{"compound": "Rh₂MnV", "space_group": "P4/mmm", "method": "DFT (r2SCAN)", "real permittivity ε′ at 633 nm": 3.4, "ε2 at 633 nm": 33}
{"compound": "Y2NiAlSi", "space_group": "Imm2", "method": "DFT (r2SCAN)", "real permittivity ε′ at 633 nm": -3.9, "ε2 at 633 nm": 16}
{"compound": "BiGa₃", "space_group": "P4mm", "method": "DFT (r2SCAN)", "real permittivity ε′ at 633 nm": -21, "ε2 at 633 nm": 45}
{"compound": "Ag₅Ca₆", "space_group": "Immm", "method": "DFT (r2SCAN)", "real permittivity ε′ at 633 nm": -8.6, "ε2 at 633 nm": 6.4}
{"compound": "Cu₄YP₃", "space_group": "P4/nmm", "method": "DFT (r2SCAN)", "real permittivity ε′ at 633 nm": 10, "ε2 at 633 nm": 18}
{"compound": "Nb2Zn2Al", "space_group": "Cmmm", "method": "DFT (r2SCAN)", "real permittivity ε′ at 633 nm": 2.5, "ε2 at 633 nm": 24}
{"compound": "ZnNi₄Ti₃", "space_group": "R3̄m", "method": "DFT (r2SCAN)", "real permittivity ε′ at 633 nm": 7.6, "ε2 at 633 nm": 13}
{"compound": "MgLa₃N", "space_group": "Cmmm", "method": "r2SCAN+rVV10", "real permittivity ε′ at 633 nm": -7.0, "ε2 at 633 nm": 13}
{"compound": "Zn₃Au₂Y₂", "space_group": "C2/m", "method": "DFT (r2SCAN)", "real permittivity ε′ at 633 nm": -10, "ε2 at 633 nm": 14}
{"compound": "HgBi2", "space_group": "I4/mmm", "method": "r2SCAN+rVV10", "real permittivity ε′ at 633 nm": -17, "ε2 at 633 nm": 22}
{"compound": "TaB", "space_group": "Cmcm", "method": "DFT (r2SCAN)", "real permittivity ε′ at 633 nm": -0.60, "ε2 at 633 nm": 22}
{"compound": "Cu₉Sr₃Si₂", "space_group": "Immm", "method": "DFT (r2SCAN)", "real permittivity ε′ at 633 nm": -6.0, "ε2 at 633 nm": 13}
{"compound": "Pu₂N₂Te", "space_group": "I4/mmm", "method": "DFT (r2SCAN)", "real permittivity ε′ at 633 nm": 4.6, "ε2 at 633 nm": 7.0}
{"compound": "Zn₂AuHf", "space_group": "Cmcm", "method": "DFT (r2SCAN)", "real permittivity ε′ at 633 nm": -1.9, "ε2 at 633 nm": 17}
{"compound": "Zr6IrZn", "space_group": "R-3", "method": "DFT (r2SCAN)", "real permittivity ε′ at 633 nm": -6.5, "ε2 at 633 nm": 27}
{"compound": "NbTa₂TiB₄", "space_group": "Pmm2", "method": "DFT (r2SCAN)", "real permittivity ε′ at 633 nm": 1.5, "ε2 at 633 nm": 20}